Simulation summary

Compound  Case  Method  min. d(Ni–Ni), intracluster [Å]  Shortest distance to a surface N atom [Å]  Σq_Bader over the cluster atoms [e]  sum of the Hirshfeld spin moments of the cluster atoms [μB]  E_adh (vs. isolated cluster at its as-adsorbed geometry, positive if bound) [eV]
supported Ni_4 cluster on bare TiN(100)  lowest flat-lying form  r2SCAN+rVV10  2.36  1.78  -0.39  0.0  7.27